Calculated properties

Q: What does r2SCAN give for a Ga atom (bonded to 4 O; 1.65 Å from the defect) at an O vacancy (charge +2; the missing O was bonded to 2 Ga and 1 Zn; nearest metals Ga at 1.6 Å, Ga at 2.4 Å, Zn at 2.8 Å, Ga at 3.4 Å and Ga at 3.6 Å) in non-crystalline Ga-Zn oxide of metal composition Ga:Zn = 5:1 (remark: not checked against measurements; a learned potential made the glass; without the cell's charged background, about 0.2 eV higher per unit of positive charge; with the core hole its sign may differ)?
A: The Ga 1s XPS binding energy shift (initial-state approximation) referenced to the mean of all Ga sites in the defect-free film is 0.06 eV and the ΔE$_{B}$(Ga 1s, initial state) with respect to the same site in the defect-free cell is 0.38 eV.

Q: What does r2SCAN give for a Ga atom (neighbours O at 1.86, 1.87, 1.90 and 1.91 Å; nearest metal Ga at 2.87 Å; 2.28 Å from the defect) at an O vacancy (charge +2; the missing O was bonded to 2 Ga and 1 Zn; nearest metals Ga at 2.0 Å, Ga at 2.3 Å, Zn at 2.5 Å, Ga at 3.1 Å and Ga at 3.4 Å) in non-crystalline Ga-Zn oxide of metal composition Ga:Zn = 2:1 (remark: not checked against measurements; a learned potential made the glass; includes a lasting rearrangement of the glass; without the cell's charged background, about 0.2 eV higher per unit of positive charge; with the core hole its sign may differ)?
A: The Ga 1s XPS binding energy shift (initial-state approximation) referenced to the mean of all Ga sites in the defect-free film is 0.91 eV and the ΔE$_{B}$(Ga 1s, initial state) with respect to the same site in the defect-free cell is 0.71 eV.

Task: estimate the r2SCAN result for a Ga atom (bonded to 5 O; 3.57 Å from the defect) at interstitial H (charge -1; as H on metal; nearest metals Ga at 1.6 Å, Ga at 2.0 Å, Ga at 3.1 Å, Ga at 3.6 Å and Ga at 3.6 Å) in Ga$_{2}$O$_{3}$ in the amorphous phase (remark: not checked against measurements; a learned potential made the glass; usually not the lowest form at this charge; without the cell's charged background, about 0.2 eV higher per unit of positive charge; with the core hole its sign may differ).
Answer: Ga 1s XPS binding energy shift (initial-state approximation) referenced to the mean of all Ga sites in the defect-free film 0.09 eV and ΔE$_{B}$(Ga 1s, initial state) with respect to the same site in the defect-free cell -0.03 eV

Q: What does r2SCAN give for a Ga atom (bonded to 4 O; 2.61 Å from the defect) at an O vacancy (charge 0; the missing O was bonded to 1 In and 2 Ga; nearest metals Ga at 1.4 Å, In at 1.7 Å, Ga at 2.6 Å, Ga at 3.5 Å and Ga at 3.5 Å) in non-crystalline In-Ga oxide of metal composition In:Ga = 1:5 (remark: not checked against measurements; a learned potential made the glass; includes a lasting rearrangement of the glass; with the core hole its sign may differ)?
A: The Ga 1s XPS binding energy shift (initial-state approximation) referenced to the mean of all Ga sites in the defect-free film is 0.11 eV and the ΔE$_{B}$(Ga 1s, initial state) with respect to the same site in the defect-free cell is 0.44 eV.